{"formula": "clean m-ZrO₂(1̄11)", "case": "surface Zr atom (bonded to 6 O, and to N of the adsorbate; 0.9 Å below the adsorbate-free surface's top heavy atom; one of 2 alike) beside intact adsorbed Hf(NMe2)4, surface coverage 0.75 nm⁻²", "xc": "r2SCAN ΔSCF on r2SCAN+rVV10 geometries", "remark": "its lab check passed, but had no case like this; less sure for a transition metal in a compound", "Zr 3d5/2 binding energy shift relative to the substrate peak [eV]": -0.29, "initial-state component of the Zr 3d5/2 binding energy shift with respect to the substrate line [eV]": -0.25, "core-hole screening contribution to the Zr 3d5/2 BE shift relative to the substrate signal [eV]": -0.04}